DFT results

DFT (PBEsol) run on In₃AlN₄ (Pm), +1% uniaxial strain parallel to [100] finished: atomic volume = 14.2 Å³ per atom
DFT (PBE) run on TiNb₃Co₄ (P4/mmm), (001) in-plane biaxial strain of +2%, no out-of-plane cell relaxation finished: electronic density of states near the Fermi level (within about 0.2 eV) = 0.874 states/eV per atom, near-EF spin polarization = 42.31 %, largest atomic spin magnetic moment = 1.366 μB, E_strained − E_unstrained = 12.72 meV atom⁻¹, mean in-plane stress σ∥ (positive = tensile) = 7.439 GPa
DFT-LDA run on Ba₂TiVS₆ (P3̄m1), (112̄0) in-plane biaxial strain of +1.5%, no out-of-plane cell relaxation finished: E_strained − E_unstrained = 4.198 meV atom⁻¹, mean in-plane stress σ∥ (positive = tensile) = 2.155 GPa
DFT (PBE) run on K₂HfMoS₆ (P4/mmm), under an applied pressure of 6 GPa finished: atomic volume = 21.9 Å³ per atom
r2SCAN meta-GGA run on TiSi2C3 (I-4m2), +1% biaxial strain in the (001) plane finished: atomic volume = 11.4 Å³ per atom
DFT (PBEsol) run on YLuSi₂O₇ (C2) finished: static relative permittivity = 9.0
DFT (PBE) run on MnFeNi4Pd2 (P-4m2) finished: mass per unit volume = 9.234 g/cm3, avg. NN distance rNN = 2.590 Å, lattice constant a = 3.685 Å, lattice parameter c = 7.396 Å, average nearest-neighbor distance at the 12-coordinate Pd site = 2.609 Å
DFT (PBEsol) run on β-MoGe₂ (I4/mmm), +1% (001) biaxial strain finished: lowest q = 0 optical phonon frequency ν_opt (minus sign if imaginary) = 179.8 1/cm
HSE06 hybrid DFT run on Sc2InGaO6 (P-3m1) finished: calculated Eg = 3.56 eV
DFT (PBE) run on WNi₂Al (Fm3̄m) finished: atomic volume = 12.9 Å³ per atom
GLLB-SC run on Al₂BN₃ (P6₃mc) finished: directional harmonic mean hole mass ⟨1/mh*⟩⁻¹ = 0.818 m_e
AM05 run on SiGe₅N₈ (Pm) finished: calculated Eg = 2.43 eV